## SrZn12 (I4/mmm)
r²SCAN results
width of hyperbolic range: 0.00 eV
mean interband ε2 from 800 to 2500 nm: 58

## hexagonal V-Pd compound V3Pd4 (No. 191)
r²SCAN results
width of hyperbolic range: 0.00 eV
mean interband ε2 from 800 to 2500 nm: 47